DFT results

Crystal & Symmetry & Case & Method & Result \\
\hline
Hf2NbMo3 & R-3m & -2% biaxial strain in the (0001) plane & PBEsol & cell volume per atom 17.5 Å3/atom \\
defect chalcopyrite CdAl$_2$Te$_4$ & - & - & r2SCAN & electron band mass 0.21 m0 \\
trigonal Br3 F1 H2 Y2 & No. 156 & - & MN12-SX & calculated minimum direct band gap 4.823 eV \\
Ag3InP2O8 & C2/m & -1.5% biaxial strain in the (001) plane & HSE06 & longest O–neighbour distance in the first coordination sphere 1.548 Å; ε$_{zz}$ (z normal to the (001) plane) 2.401 % \\